First-principles data

Formula & System & Theory & Remark & Result \\
\hline
otherwise H-covered Si(110) & reaction Cl* + H* → HCl(g) (recombinative desorption) at two top atoms that face each other across a trough (Si-Cl and Ge-H), 1.25 nm² cell & HSE06-D3(BJ)//r2SCAN+rVV10 & not checked against measurements & reaction energy with products at infinite separation 2.87 eV; surface reaction energy excluding product desorption 2.61 eV; E_des (product) 0.26 eV \\
breakdown of Al(CH3)3 already adsorbed on Al/Ru-terminated RuAl(110) into Al(CH3)2* and CH3* & - & rev-vdW-DF2 & this method puts whole depositions too far uphill & surface reaction energy ΔE, each adsorbate in its own cell -0.37 eV \\
Si2H6(ads) → 2 SiH3(ads) on Mo3Si(110) (Si-terminated) with a preadsorbed Si coverage of 8.9 nm⁻² & surface cell area 1.35 nm² & r2SCAN+rVV10//rev-vdW-DF2 & not checked against measurements & surface reaction energy ΔE, each adsorbate in its own cell -1.44 eV \\
dissociation of adsorbed PH into adsorbed H and P on Si-terminated Mo5Si3(110) & - & optB88-vdW//rev-vdW-DF2 & not checked against measurements & surface reaction energy ΔE, each adsorbate in its own cell -0.67 eV \\